rMS-RPBEl run on AlAu [P4/nmm] finished: electronic density of states near the Fermi level (within about 0.2 eV) = 0.272 states/eV per atom, ⟨v_F⟩ = 8.323 10⁵ m/s
PBEsol run on Ir3HfSc2(101) slab [P4/mmm], 11.9 Å thin film finished: electronic density of states near the Fermi level (within about 0.2 eV) = 0.504 states/eV per atom
BEEF-vdW run on Al2NiTi(11-20) slab [P3m1], 5.6 Å thin film finished: electronic density of states near the Fermi level (within about 0.2 eV) = 0.705 states/eV per atom
r2SCAN run on Cr5V(010) slab [Cmmm], 6.0 Å thin film finished: electronic density of states near the Fermi level (within about 0.2 eV) = 1.130 states/eV per atom
HSE12s run on V5W4Cr [P4/mmm] finished: electronic density of states near the Fermi level (within about 0.2 eV) = 0.763 states/eV per atom
PBEsol run on Al (aluminum), film with its surfaces parallel to the (001) planes, about 12 Å thick, with nickel in place of the outermost aluminum finished: electronic density of states near the Fermi level (within about 0.2 eV) = 0.565 states/eV per atom
HSE06 run on PtRh3(0001) slab [P63/mmc], 6.6 Å thin film finished: electronic density of states near the Fermi level (within about 0.2 eV) = 1.047 states/eV per atom
WC run on GaZn2Au(110) slab [P4/mmm], 12.3 Å thin film finished: electronic density of states near the Fermi level (within about 0.2 eV) = 0.262 states/eV per atom